Formula  Symmetry  Case  Functional  Remark  Result  observed
fluorite-type PtSn2  Fm-3m  Fe replacing Pt (Fe(Pt)), site fraction 1/8  r2SCAN+SOC  doubtful  DOS within ~0.4 eV of EF 0.309 states/eV per atom  -
(11-20)-oriented Mg4Ag3Ge surface  R-3m  d_slab = 9.3 Å  HSE06  -  work function 4.02 eV  -
Zr2In9  P-3  neutral Zr vacancy, 33-atom cell, In-rich  PBEsol  -  formation energy E_f 0.32 eV  -
(001)-oriented HfTi4N4 surface  I4/m  d_slab = 8.4 Å  r2SCAN  -  surface energy per unit area 1.62 J/m^2  -
Bi2Te3  Pnma  sheet, 1 layer  TM  -  E_vac − E_CBM 4.07 eV  Bi2Te3 (R-3m): electron affinity 5.2 eV
CaAg6Ga4  P-6m2  Pt replacing Ag (Pt(Ag)) (10-fold site), site fraction 1/18  r2SCAN  -  substitution energy E_sub -1.33 eV  -
(010)-oriented ordered PbSnSe0.5Te1.5 surface  C2/m  d_slab = 4.4 Å  HSE06  -  ionization energy 4.86 eV  -
TiAuZnAl  P2/m  -  r2SCAN  -  average volume per atom 15.6 Å³/atom  -
Al2In13Ga9Se24  P3  far pair  HSE06+D3(BJ)  doubtful: it includes the strain energy of another functional's geometry  binding energy Eb of the defect pair (negative for attraction) -0.079 eV  -
Sr3TaTi2O9  P-3m1  neutral Ta-on-Ti antisite (Ta(Ti)), pure-element reservoirs, 45-atom supercell  PBEsol  -  formation energy E_f 1.45 eV  -
(100)-oriented SrRuAgP surface  P4/nmm  d_slab = 6.0 Å  PBEsol  -  DOS within ~0.2 eV of EF 0.564 states/eV per atom  -
CsCdTlCl6  P312  (11-20) surface, 6.8 Å film  HISS  -  ionization energy 8.89 eV  -